First-principles data

| compound | symmetry | method | result |
|---|---|---|---|
| K2FeF5·H2O | #15 | r2SCAN+U | mean spins with what they induce (Fe) 5 μB |
| CsNiPdF5 | #74 | r2SCAN+U | electron mass (along c) 1.7 m_e; electron mass (along b) 2.7 m_e |